First-principles data

DFT (r2SCAN) run on Ni₂Al₃ [P3̄m1, #164], point defect Mg_Al, lowest-energy inequivalent site finished: Bader charge of Mg = 1.57 e, magnetic moment of Mg = 0 μB, relaxation volume = 4.3 Å³, shortest Mg-Ni distance = 2.50 Å, shortest Mg-Al distance = 2.74 Å